{"formula": "SrPa2Se5", "sg": "I4/mcm", "xc": "r2SCAN+rVV10", "ωp [eV]": 0.70, "root mean square (RMS) electron velocity on the Fermi surface [×10⁵ m/s]": 1.14, "ρλ [×10⁻¹⁶ Ω m²]": 119, "lowest plasma frequency ωp [eV]": 0.45, "largest intraband plasma frequency [eV]": 0.79, "ρ0λ along the best axis [×10⁻¹⁶ Ω m²]": 93.8}
{"formula": "WPd4", "sg": "R-3m", "xc": "r²SCAN", "ωp [eV]": 5.84, "root mean square (RMS) electron velocity on the Fermi surface [×10⁵ m/s]": 4.32, "ρλ [×10⁻¹⁶ Ω m²]": 7.45, "lowest plasma frequency ωp [eV]": 3.59, "largest intraband plasma frequency [eV]": 6.69, "ρ0λ along the best axis [×10⁻¹⁶ Ω m²]": 5.73}
{"formula": "Co4PdGa5", "sg": "P4/mmm", "xc": "r²SCAN", "E_f [eV atom⁻¹]": -0.25}
{"formula": "La2Ru3Ge", "sg": "R-3m", "xc": "r²SCAN", "interband imaginary permittivity ε″ at 0.5 eV": 74, "interband imaginary permittivity ε″ at 0.75 eV": 66, "interband imaginary permittivity ε″ at 1 eV": 58, "interband imaginary permittivity ε″ at 1.25 eV": 44, "interband imaginary permittivity ε″ at 1.5 eV": 39, "interband imaginary permittivity ε″ at 2 eV": 21}
{"formula": "Li6Ac2O5(O2)", "sg": "P-1", "xc": "r²SCAN", "E_f [eV atom⁻¹]": -2.38}
{"formula": "NpP2O6F2", "sg": "C2/m", "xc": "r2SCAN+rVV10", "calculated band gap Eg [eV]": 1.56}
{"formula": "SrLaIr4", "sg": "F-43m", "xc": "r²SCAN", "average Bader volume per Sr atom [Å3]": 15.4, "average Bader volume per La atom [Å3]": 19.0, "average Bader volume per Ir atom [Å3]": 19.9}
{"formula": "jeppeite (K2Ti6O13)", "xc": "r²SCAN", "ΔE_hull [meV/atom]": 0.0, "E_coh [eV atom⁻¹]": 6.38, "density [g/cc]": 3.57, "measured": "density = 3.3 g/cm³ (single crystal, whiskers)"}
{"formula": "HfZrCTe", "sg": "P-3m1", "xc": "r²SCAN", "Hf 5d PDOS at EF (states/eV/Hf atom)": 0.29, "Zr 4d PDOS at EF (states/eV/Zr atom)": 0.37, "C 2p PDOS at EF (states/eV/C atom)": 0.039, "Te 5s PDOS at EF (states/eV/Te atom)": 0.006, "Te 5p PDOS at EF (states/eV/Te atom)": 0.045}
{"formula": "TaFe2Pt9", "sg": "P4/mmm", "xc": "r²SCAN", "E_f [eV atom⁻¹]": -0.47}
{"formula": "CaLa2PtAl3Ge2", "sg": "Amm2", "xc": "r²SCAN", "second-order elastic constant C44 [GPa]": 30.3, "second-order elastic constant C55 [GPa]": 78.9, "second-order elastic constant C66 [GPa]": 70.9}
{"formula": "SrWO4", "sg": "P2_1/c", "xc": "r²SCAN", "E_f [eV atom⁻¹]": -2.83, "measured": "SrWO4 (I41/a): formation enthalpy = -1635 kJ/mol (298 K)"}
{"formula": "AgSi23", "sg": "Pm-3n", "xc": "r²SCAN", "EFG tensor eigenvalue Vzz for Ag [×10²¹ V/m²]": 0.00}
{"formula": "Mg3RhAu", "sg": "Cmcm", "xc": "r²SCAN", "unscreened Drude plasma energy [eV]": 5.76, "minimum unscreened ħω_p over polarizations [eV]": 4.48, "first (lowest) plasmon energy [eV]": 10.97, "−ε′/ε″ (633 nm)": 0.47, "absorptance averaged over the solar spectrum in the opaque limit [%]": 32, "luminous transmittance of a 10 nm thick film [%]": 32}
{"formula": "TeOF2", "sg": "Pnna", "xc": "r2SCAN + SOC", "valence-band spin splitting [meV]": 0.00, "linear spin-splitting coefficient for holes [eV Å]": 0.00, "conduction-band spin splitting Δc [meV]": 0.00, "SOC-induced spin-splitting parameter α (conduction band) [eV Å]": 0.00}
{"formula": "Mg3Cu2Zn7", "sg": "R-3m", "xc": "r²SCAN", "interband imaginary permittivity ε″ at 3 eV": 12, "interband imaginary permittivity ε″ at 5 eV": 2.9}